Formula; Symmetry; Theory; Remark; Total magnetic moment per atom [μB/atom]
In₁₆RuMo₇O₄₈; Cmmm; r²SCANh; the magnetic order is undecided; 0.03
Ba₄PbSb₂; I4̄2d; r2SCAN meta-GGA; -; 0.00
Ca12Ga8Al3Si12AsN36; P1; r2SCAN meta-GGA; -; 0.00
lutetium tritelluride; P1̄; r²SCAN+rVV10; -; 0.00
NbInB; Cmcm; r²SCAN+rVV10; -; 0.00
Ag2AlO2; R-3m; r2SCAN meta-GGA; -; 0.00
BiSbTe; Pnma; r²SCAN+rVV10; -; 0.00
Ta₂HgC; P6₃/mmc; r²SCAN+rVV10; -; 0.00
CdZnGe₂P₄; I4̄; r2SCAN meta-GGA; -; 0.00
pyrochlore yttrium hafnate; -; r²SCAN+U; -; 0.00
RbY₂ZrO₂N₂; R3̄m; r²SCAN+rVV10; -; 0.00
CdGa₃₉N₄₀; I4̄; r2SCAN meta-GGA; the magnetic order is undecided; 0.01